First-principles data

Q: What does DFT (PBEsol) give for a lutetium atom occupying a strontium lattice site (Lu_Sr) in orthorhombic SrCuO2 (Cmcm) (1 in 8)?
A: The near-Fermi-level density of states (DOS, window half-width ≈ 0.4 eV) is 0.212 states/eV per atom.

Task: estimate the DFT-LDA result for tetragonal TiRh2Ni (P4/mmm).
Answer: near-Fermi-level density of states (DOS, window half-width ≈ 0.4 eV) 0.922 states/eV per atom

Q: What does OFR2 give for triclinic Sc4STe5 (P-1)?
A: The near-Fermi-level density of states (DOS, window half-width ≈ 0.4 eV) is 0.226 states/eV per atom.

Task: estimate the N12 result for a sulfur atom occupying an arsenic lattice site (S_As) in NiAs-type AlAs (8.33% S).
Answer: near-Fermi-level density of states (DOS, window half-width ≈ 0.4 eV) 0.141 states/eV per atom